compound & symmetry & functional & result & experimental value \\
\hline
Si(CN2)2 & P-4n2 & GGA-PBE & cell volume per atom 20.2 A^3/atom & - \\
KPO3 (potassium metaphosphate) & P212121 & r2SCAN meta-GGA & mass density 2.44 g/cm³; ΔE vs. competing phases 10 meV/atom; E_coh per atom 4.99 eV atom⁻¹ & KPO3 (phase not stated): density = 2.45 g/cm³ (293 K) \\
BaMnAs2 & P21/m & r2SCAN meta-GGA & mass density 5.50 g/cm³; ΔE vs. competing phases 22 meV/atom; E_coh per atom 3.72 eV atom⁻¹; total DOS at the Fermi energy 0.05 per eV per atom & - \\
chalcopyrite MgSnAs2 & I-42d & r2SCAN+rVV10 & heat of formation -0.40 eV atom⁻¹ & - \\
BaCdSi & P-6m2 & GGA-PBEsol & cell volume per atom 28.8 A^3/atom & - \\
Ca4HfN4 & P-1 & GGA-PBE & calculated VBM–CBM gap 1.23 eV & - \\
Nb5Se4 & I4/m & r2SCAN meta-GGA & K0 122 GPa & - \\
Ti4Rh5Sn6 & R-3m & r2SCAN meta-GGA & heat of formation -0.60 eV atom⁻¹ & - \\
BaMgTi2O6 & R3 & HSE06 hybrid DFT & calculated VBM–CBM gap 4.70 eV & - \\
MoCoB3 & Cmcm & r2SCAN meta-GGA & mass density 7.49 g/cm³; ΔE vs. competing phases 71 meV/atom; E_coh per atom 6.10 eV atom⁻¹; total DOS at the Fermi energy 0.33 per eV per atom & - \\
K2PtO2 & Immm & HSE06 hybrid DFT & calculated VBM–CBM gap 2.74 eV & - \\
NaV2O5 & C2/m & r2SCAN meta-GGA & largest atomic magnetic moment 0.36 μ_B; magnetisation μ0M 0.00 T; energy gain of the FM state over the most stable alternative spin configuration -9 meV per magnetic atom & - \\